Computed values

Within DFT-r2SCAN, B trapped at a vacancy of Ta in Ta2AlC (P63/mmc) (B next to 2 Al and 4 Ta, one Al atom moved from its own site to a site of Ta) is found to have a minimum B-Al distance of 2.49 Å, a minimum B-Ta distance of 2.56 Å and a d(B–V_Al) with the vacancy at the nearest ideal Al site of 0.83 Å.